[SevenNet-0 (machine-learned potential)] Zr4InGa (C2/m, No. 12) (remark: doubtful: it relaxed to a cell whose proportions differ from the given one's by over 8%): lowest optical phonon at the zone centre (negative if imaginary) = 39.62 cm⁻¹
[PBEsol] Ga3AlNBi3 (Pmm2, No. 25): lowest optical phonon at the zone centre (negative if imaginary) = -140.8 cm⁻¹
[PET-OMat-S (machine-learned potential)] Pd9InSn2 (P4/mmm, No. 123): lowest optical phonon at the zone centre (negative if imaginary) = 60.96 cm⁻¹
[MACE-MPA-0 (machine-learned potential)] SrGeS3 (Pm-3m, No. 221): lowest optical phonon at the zone centre (negative if imaginary) = -109.4 cm⁻¹
[PET-MAD-S 1.6 (machine-learned potential)] Ga3B3As4Bi2 (P3m1, No. 156): lowest optical phonon at the zone centre (negative if imaginary) = 38.08 cm⁻¹
[PBEsol] Cd4S2SeTe (P3m1, No. 156), -3% uniaxial strain along [0001]: lowest optical phonon at the zone centre (negative if imaginary) = 23.12 cm⁻¹
[PBEsol] RbK4CuBi2 (R-3m): lowest optical phonon at the zone centre (negative if imaginary) = 28.35 cm⁻¹
[PET-OMat-S (machine-learned potential)] VRuNiSi3 (R3m, No. 160): lowest optical phonon at the zone centre (negative if imaginary) = 118.0 cm⁻¹
[MACE-MPA-0 (machine-learned potential)] V3Mn4Ge (R-3m, No. 166): lowest optical phonon at the zone centre (negative if imaginary) = 176.5 cm⁻¹
[r²SCAN] α-niobium dioxide (I41/a, No. 88), +1% biaxial strain in the (001) plane: lowest optical phonon at the zone centre (negative if imaginary) = 74.04 cm⁻¹
[CHGNet 0.3.0 (machine-learned potential)] tetrataenite (NiFe): lowest optical phonon at the zone centre (negative if imaginary) = 129.2 cm⁻¹
[PET-OMat-S (machine-learned potential)] Co4Al3 (I4/mmm): lowest optical phonon at the zone centre (negative if imaginary) = 124.8 cm⁻¹
[PET-OMat-S (machine-learned potential)] La6MoO12 (R-3): lowest optical phonon at the zone centre (negative if imaginary) = 89.51 cm⁻¹
[r2SCAN+D3(BJ)] C10H6O6 (C2/c, No. 15), at 0.5 GPa: lowest optical phonon at the zone centre (negative if imaginary) = 57.48 cm⁻¹
[PET-OMat-S (machine-learned potential)] Zr6MnSn2 (P-62m, No. 189): lowest optical phonon at the zone centre (negative if imaginary) = 75.23 cm⁻¹
[SevenNet-0 (machine-learned potential)] LiTlTiF6 (P312, No. 149): lowest optical phonon at the zone centre (negative if imaginary) = 50.27 cm⁻¹
[PET-OMat-S+D3(BJ) (machine-learned potential)] PbZn3Se2Te2 (Pmm2, No. 25): lowest optical phonon at the zone centre (negative if imaginary) = 14.63 cm⁻¹
[MACE-MPA-0 (machine-learned potential)] Mn4Ni5 (I4/mmm, No. 139) (remark: not the ground state): lowest optical phonon at the zone centre (negative if imaginary) = 140.9 cm⁻¹
[HSE06] PuRh3 (Pm-3m): lowest optical phonon at the zone centre (negative if imaginary) = 112.0 cm⁻¹
[SevenNet-l3i5 (machine-learned potential)] Sr3Sc2Cr2As2O5 (I4/mmm, No. 139): lowest optical phonon at the zone centre (negative if imaginary) = -50.24 cm⁻¹
[SevenNet-0 (machine-learned potential)] CuSe2F (C2221) (remark: doubtful: it relaxed to a cell whose proportions differ from the given one's by over 8%): lowest optical phonon at the zone centre (negative if imaginary) = -49.06 cm⁻¹
[PBEsol] LiAgPbN2 (P-4m2, No. 115): lowest optical phonon at the zone centre (negative if imaginary) = 25.48 cm⁻¹
[PBEsol] Ti2Rh2CoCuAl2 (P-4m2): lowest optical phonon at the zone centre (negative if imaginary) = 115.1 cm⁻¹
[MACE-MPA-0 (machine-learned potential)] NaBaTiBiO6 (F-43m): lowest optical phonon at the zone centre (negative if imaginary) = -87.32 cm⁻¹